Computed values

| Crystal | Symmetry | System | Theory | Remark | Highest stable charge [e] | Lowest stable charge [e] |
|---|---|---|---|---|---|---|
| wurtzite gallium nitride | P6$_3$mc, No. 186 | nearest-neighbor Va$_{\mathrm{N}}$–Cd$_{\mathrm{Ga}}$ pair | DFT-HSE06 | shallow levels aren't counted | 2 | 0 |